DFT (LDA) gives MgNa4Te2Cl2 (I4/mmm) an orientationally averaged effective hole mass (harmonic average) of 0.526 m_0, an arithmetic mean of the Voigt and Reuss shear moduli of 17.57 GPa, a Hill Young's modulus E_H of 44.71 GPa, an elastic tensor component C11 of 63.69 GPa and an elastic tensor component C12 of 22.63 GPa. r2SCAN+D3(BJ) gives a 2D sheet of ZnCdCl2Br2 (Cm) (2L) an orientationally averaged effective hole mass (harmonic average) of 0.856 m_0. DFT-PBEsol predicts that Al8In2P5As5 (Cm) has an orientationally averaged effective hole mass (harmonic average) of 0.402 m_0. PBE+D3(BJ) predicts that sulphur (S) (P3221) has an orientationally averaged effective hole mass (harmonic average) of 0.762 m_0. rSCAN gives BaSr2Cl6 (P-6) an orientationally averaged effective hole mass (harmonic average) of 1.336 m_0. GLLB-SC predicts that Ga2TeSe (P3m1) has an orientationally averaged effective hole mass (harmonic average) of 0.187 m_0. optB88-vdW predicts that Mo2WS3Se3 (Cm) has an orientationally averaged effective hole mass (harmonic average) of 0.745 m_0. TASK predicts that ZrGe2SiO8 (Pm) has an orientationally averaged effective hole mass (harmonic average) of 1.612 m_0. r2SCAN+rVV10 predicts that Mg2AgLi3C4O12 (P1) (remark: doubtful) has an orientationally averaged effective hole mass (harmonic average) of 7.359 m_0. DFT-PBEsol gives Al2SnGeO6 (R3) an orientationally averaged effective hole mass (harmonic average) of 1.553 m_0. DFT-r2SCAN predicts that a sheet of BiSbSeTe2 has an orientationally averaged effective hole mass (harmonic average) of 0.531 m_0. PBE+D3 gives a 2D sheet of bismuth(III) telluride (Bi2Te3) (R-3m) (3L) an orientationally averaged effective hole mass (harmonic average) of 0.406 m_0. DFT-PBEsol predicts that Ga2AlInO6 (R3) (remark: doubtful) has an orientationally averaged effective hole mass (harmonic average) of 1.618 m_0. DFT-PBEsol predicts that Ba2ZrHfO6 (P4/mmm) (remark: doubtful) has an orientationally averaged effective hole mass (harmonic average) of 1.208 m_0. DFT (LDA) predicts that Cd3Se2S (Cmc21) has an orientationally averaged effective hole mass (harmonic average) of 0.222 m_0. DFT-PBE gives Hf2SnSiO8 (Immm) an orientationally averaged effective hole mass (harmonic average) of 1.674 m_0. DFT-PBE predicts that Al2AsSb (R3m) has an orientationally averaged effective hole mass (harmonic average) of 0.179 m_0, an arithmetic mean of the Voigt and Reuss shear moduli of 33.07 GPa, a Hill Young's modulus E_H of 82.93 GPa, an elastic tensor component C11 of 104.7 GPa and an elastic tensor component C12 of 33.30 GPa. DFT-PBEsol gives Ga2LiNaTe4 (I-4) an orientationally averaged effective hole mass (harmonic average) of 0.385 m_0, an arithmetic mean of the Voigt and Reuss shear moduli of 7.71 GPa, a Hill Young's modulus E_H of 21.10 GPa, a largest normal-mode wavenumber at the simulation cell's Brillouin-zone center of 264.5 1/cm, a ν_H of 0.368 and an isotropic aggregate V_P of 2.880 km/s. GLLB-SC gives Ge4SnSiN8 (P1) (remark: doubtful) an orientationally averaged effective hole mass (harmonic average) of 1.485 m_0. GLLB-SC gives a sheet of tetragonal BiOI (P4/nmm) (1 layer) an orientationally averaged effective hole mass (harmonic average) of 0.496 m_0. DFT (LDA) gives Al2NP (Pmn21) (remark: doubtful: the gap is so narrow that the bands may be inverted) an orientationally averaged effective hole mass (harmonic average) of 0.353 m_0. DFT-PBEsol gives ReRbN2F2 (C2/c) (remark: doubtful) an orientationally averaged effective hole mass (harmonic average) of 0.526 m_0. DFT-PBE gives Ga2InAl2P5 (Imm2) an orientationally averaged effective hole mass (harmonic average) of 0.255 m_0, an arithmetic mean of the Voigt and Reuss shear moduli of 44.26 GPa, a Hill Young's modulus E_H of 111.0 GPa, a largest normal-mode wavenumber at the simulation cell's Brillouin-zone center of 446.0 1/cm and an energy relative to the composition-weighted average of In3Ga2P5 and Al3Ga2P5 in their I-4m2 forms of 5.703 meV per atom. GLLB-SC gives Ge5STe4 (Cm) an orientationally averaged effective hole mass (harmonic average) of 0.249 m_0.